Task: estimate the HSE06+SOC result for n-type conduction in monoclinic IrAgS2 [P2_1/m, monoclinic].
Answer: thermoelectric power (TEP) at 300 K with doping of 1e+18 per cubic centimetre -526 uV/K, thermoelectric power (TEP) at 300 K with doping of 1e+19 per cubic centimetre -330 uV/K, thermoelectric power (TEP) at 300 K with doping of 1e+20 per cubic centimetre -149 uV/K and thermoelectric power (TEP) at 300 K with doping of 1e+21 per cubic centimetre -43 uV/K

Task: estimate the r²SCAN and r²SCAN+rVV10 result for triclinic Ge4SeS3 [P-1, triclinic].
Answer: electronic contribution to the dielectric constant 11.2, phonon contribution to the static permittivity 7.19, index of refraction (n) 3.35, birefringence 0.119, reflectivity below the band gap 0.292 and electronic part of the polarisability (αel) 32.1 Å³ per formula unit

Q: What does r²SCAN+U give for Mg14ZnMnO16 [Pmmm] (remark: without LO-TO splitting)?
A: The highest optical phonon frequency at Γ is 628 1/cm.

Task: estimate the r²SCAN+rVV10 and r²SCAN result for Sr2ZnAs2 [Cmc21].
Answer: highest thickness-shear piezoelectric coupling K² 19.2 %, thin-film piezo coefficient e31f (max.) 1.37 C/m² and maximum piezoelectric energy-harvesting figure of merit (FOM) 11.2 GPa

Q: What does DFT-r2SCAN give for CaAuAl [Pnma]?
A: The phonon cutoff energy is 35 meV.

Task: estimate the DFT-r2SCAN result for TbS2 [P21/c] (at 600 K).
Answer: cutoff frequency for 50% of the phonon heat transport in 100 nm grains 61 1/cm and cutoff frequency for 90% of the phonon heat transport in 100 nm grains 155 1/cm

Task: estimate the r²SCAN+SOC result for holes in the valence band of monoclinic thulium pentaphosphide [P2_1/m, monoclinic] (remark: The undoped crystal's own electrons and holes change the coefficient by 10 μV/K or more up to 10¹⁹ per cm³ at 600 K and up to 10²⁰ at 900 K, and the second set's often at heavier doping and lower temperature too. Those values, of which some even have their sign reversed, hang on the gap, and on giving electrons and holes the same relaxation time. r2SCAN usually makes a gap too narrow. In the DFT code and without spin-orbit coupling, HSE06 gives these bands a gap of 0.69 eV).
Answer: thermoelectric power (TEP) at 900 K with doping of 1e+18 per cubic centimetre -105 uV/K, thermoelectric power (TEP) at 900 K with doping of 1e+19 per cubic centimetre 12 uV/K, thermoelectric power (TEP) at 900 K with doping of 1e+20 per cubic centimetre 240 uV/K and thermoelectric power (TEP) at 900 K with doping of 1e+21 per cubic centimetre 124 uV/K

Task: estimate the DFT-r2SCAN result for B8 barium oxide.
Answer: one-dimensional r.m.s. amplitude of vibration of barium atoms at 0 K 0.037 Å and one-dimensional r.m.s. amplitude of vibration of oxygen atoms at 0 K 0.070 Å

Q: What does r²SCAN+rVV10 give for monoclinic In3ScY2Se6 [C2/m, monoclinic] (remark: without LO-TO splitting)?
A: The highest optical phonon frequency at Γ is 231 1/cm.

Q: What does DFT-r2SCAN give for hexagonal perovskite Nb4Ba5O15 (evaluated at temperature T = 300 K)?
A: The upper cut-off frequency enclosing 50% of the integrated spectral thermal conductivity κ(ω) is 49 1/cm and the upper cut-off frequency enclosing 90% of the integrated spectral thermal conductivity κ(ω) is 252 1/cm.

Q: What does DFT-r2SCAN give for monoclinic RhCaF5 [C2/c, monoclinic]?
A: The V/N is 14.8 Å³/atom.

Task: estimate the DFT-r2SCAN result for cubic FeMoSi [F-43m, cubic] (remark: may be too low, without LO-TO splitting).
Answer: highest phonon frequency ω_max 441 1/cm

Q: What does r²SCAN+SOC give for holes in Sc2Mo3O12 [Pbcn] (remark: The holes are so heavy that they may hop rather than move in bands, which the calculation assumes)?
A: The thermoelectric power (TEP) at 600 K with doping of 1e+18 per cubic centimetre is 799 uV/K, the thermoelectric power (TEP) at 600 K with doping of 1e+19 per cubic centimetre is 600 uV/K, the thermoelectric power (TEP) at 600 K with doping of 1e+20 per cubic centimetre is 403 uV/K and the thermoelectric power (TEP) at 600 K with doping of 1e+21 per cubic centimetre is 209 uV/K.

Task: estimate the r²SCAN+SOC result for orthorhombic ordered Bi2Se1.5S1.5 [Pmc2_1, orthorhombic] (remark: The undoped crystal's own electrons and holes change the coefficient by 10 μV/K or more up to 10¹⁹ per cm³ at 900 K, and the second set's often at heavier doping and lower temperature too. Those values hang on the gap, and on giving electrons and holes the same relaxation time. r2SCAN usually makes a gap too narrow. HSE06 gives these bands a gap of 1.11 eV).
Answer: σ/τ at zero doping and T = 600 K 0.0012 ×10¹⁸ per Ω m s and σ/τ at zero doping and T = 900 K 0.035 ×10¹⁸ per Ω m s

Task: estimate the r²SCAN+rVV10 result for AgSbS [Pnma].
Answer: calculated minimum direct band gap with spin-orbit coupling 0.26 eV

Task: estimate the r²SCAN+U and HSE06 result for perovskite URbO3.
Answer: static k value 17.8

Q: What does DFT-r2SCAN give for lithium sodalite (Al3Li4Si3O12Cl)?
A: The static k value is 5.1.

Task: estimate the r²SCAN+SOC result for n-type conduction in rhombohedral LaSb5O12 [R-3m, rhombohedral].
Answer: thermoelectric power (TEP) at 900 K with doping of 1e+18 per cubic centimetre -759 uV/K, thermoelectric power (TEP) at 900 K with doping of 1e+19 per cubic centimetre -560 uV/K, thermoelectric power (TEP) at 900 K with doping of 1e+20 per cubic centimetre -362 uV/K and thermoelectric power (TEP) at 900 K with doping of 1e+21 per cubic centimetre -160 uV/K

Task: estimate the DFT-r2SCAN result for Ba2InO3Cl [P4/nmm] (at 300 K).
Answer: upper cut-off frequency enclosing 50% of the integrated spectral thermal conductivity κ(ω) 48 1/cm and upper cut-off frequency enclosing 90% of the integrated spectral thermal conductivity κ(ω) 280 1/cm

Q: What does HSE06+SOC give for electrons in HgCd3Se4 [P-43m]?
A: The maximum power factor divided by relaxation time at 300 K is 1.1 ×10¹⁰ W/(m K² s), the maximum power factor divided by relaxation time at 600 K is 3.1 ×10¹⁰ W/(m K² s) and the maximum power factor divided by relaxation time at 900 K is 5.6 ×10¹⁰ W/(m K² s).

Q: What does r²SCAN+SOC give for n-type conduction in tetragonal In2Ba3O5F2 [I4/mmm, tetragonal]?
A: The thermoelectric power (TEP) at 900 K with doping of 1e+18 per cubic centimetre is -526 uV/K, the thermoelectric power (TEP) at 900 K with doping of 1e+19 per cubic centimetre is -330 uV/K and the thermoelectric power (TEP) at 900 K with doping of 1e+20 per cubic centimetre is -145 uV/K.

Task: estimate the r²SCAN+SOC result for n-type conduction in trigonal Ta2SrBa3O9 [P-3m1, trigonal].
Answer: thermoelectric power (TEP) at 900 K with doping of 1e+18 per cubic centimetre -752 uV/K, thermoelectric power (TEP) at 900 K with doping of 1e+19 per cubic centimetre -554 uV/K, thermoelectric power (TEP) at 900 K with doping of 1e+20 per cubic centimetre -358 uV/K and thermoelectric power (TEP) at 900 K with doping of 1e+21 per cubic centimetre -169 uV/K

Task: estimate the DFT-r2SCAN result for orthorhombic MgTeO4 [Cmmm, orthorhombic] (evaluated at temperature T = 300 K).
Answer: median speed of heat-carrying phonons along the lowest-κ direction 2.3 km s⁻¹ and median lifetime of heat-carrying phonons along the direction of lowest thermal conductivity 16 ps

Q: What does HSE06+SOC give for holes in the valence band of orthorhombic lithium titanyl phosphate?
A: The thermoelectric power (TEP) at 300 K with doping of 1e+18 per cubic centimetre is 687 uV/K, the thermoelectric power (TEP) at 300 K with doping of 1e+19 per cubic centimetre is 489 uV/K, the thermoelectric power (TEP) at 300 K with doping of 1e+20 per cubic centimetre is 293 uV/K and the thermoelectric power (TEP) at 300 K with doping of 1e+21 per cubic centimetre is 115 uV/K.

Q: What does DFT-r2SCAN give for orthorhombic ScMgYS4 [Imma, orthorhombic] (evaluated at temperature T = 300 K)?
A: The κph is 8.4 W m-1 K-1, the phonon thermal conductivity of the isotopically pure crystal is 8.5 W m-1 K-1, the lattice thermal conductivity of a polycrystal with 100 nm grains is 4.3 W m-1 K-1, the lattice thermal diffusivity is 5.2 mm²/s, the CV/V is 1.62 MJ/(m³ K) and the specific-heat-weighted anharmonic phonon linewidth in percent of frequency is 1.1.

Q: What does r²SCAN+rVV10 give for monoclinic SnBaTe2 [P2_1/c, monoclinic] (evaluated at temperature T = 300 K)?
A: The upper cut-off frequency enclosing 50% of the integrated spectral thermal conductivity κ(ω) is 42 1/cm and the upper cut-off frequency enclosing 90% of the integrated spectral thermal conductivity κ(ω) is 96 1/cm.

Q: What does r²SCAN+SOC give for holes in the valence band of trigonal lutetium oxysulfide [P-3m1, trigonal]?
A: The maximum power factor divided by relaxation time at 300 K is 14 ×10¹⁰ W/(m K² s), the maximum power factor divided by relaxation time at 600 K is 31 ×10¹⁰ W/(m K² s) and the maximum power factor divided by relaxation time at 900 K is 45 ×10¹⁰ W/(m K² s).

Task: estimate the DFT-r2SCAN result for orthorhombic AlMnYS4 [Imma, orthorhombic] (evaluated at temperature T = 300 K).
Answer: upper cut-off frequency enclosing 50% of the integrated spectral thermal conductivity κ(ω) 47 1/cm and upper cut-off frequency enclosing 90% of the integrated spectral thermal conductivity κ(ω) 129 1/cm

Q: What does r²SCAN+SOC give for monoclinic ScAuSrSe3 [P2_1/m, monoclinic] (remark: The undoped crystal's own electrons and holes change the coefficient by 10 μV/K or more up to 10¹⁹ per cm³ at 300 K, up to 10²⁰ at 600 K and up to 10²⁰ at 900 K, and the second set's often at heavier doping and lower temperature too. Those values, of which some even have their sign reversed, hang on the gap, and on giving electrons and holes the same relaxation time. r2SCAN usually makes a gap too narrow. HSE06 gives these bands a gap of 0.50 eV)?
A: The thermopower S (undoped, best-conducting direction, 300 K) is 39 uV/K, the thermopower S (undoped, best-conducting direction, 600 K) is 58 uV/K, the thermopower S (undoped, best-conducting direction, 900 K) is 58 uV/K, the intrinsic thermopower along the second most conductive direction at 300 K is -155 uV/K, the intrinsic thermopower along the second most conductive direction at 600 K is -157 uV/K and the intrinsic thermopower along the second most conductive direction at 900 K is -155 uV/K.

Task: estimate the DFT-r2SCAN result for rhombohedral erbium aluminum borate [R32, rhombohedral].
Answer: one-dimensional r.m.s. amplitude of vibration of erbium atoms at 0 K 0.032 Å, one-dimensional r.m.s. amplitude of vibration of aluminum atoms at 0 K 0.042 Å, one-dimensional r.m.s. amplitude of vibration of boron atoms at 0 K 0.049 Å and one-dimensional r.m.s. amplitude of vibration of oxygen atoms at 0 K 0.052 Å

Q: What does DFT-r2SCAN give for orthorhombic ZrAlCuS4 [Imma, orthorhombic] (evaluated at temperature T = 300 K)?
A: The percentage ratio of third-order to harmonic forces under classical thermal sampling is 19, the percent 4-phonon contribution to τ⁻¹ of heat-carrying phonons is 11 and the percentage contribution of tunneling to thermal conductivity is 10.

Q: What does r²SCAN+rVV10 and r²SCAN give for orthorhombic AlBiBa2Te5 [Cmc2_1, orthorhombic]?
A: The frequency of the most intense IR-active phonon is 231 1/cm, the integrated IR intensity (strongest peak) is 341 km/mol, the IR intensity summed over all modes is 2103 km/mol and the highest infrared-active longitudinal optical mode frequency is 342 1/cm.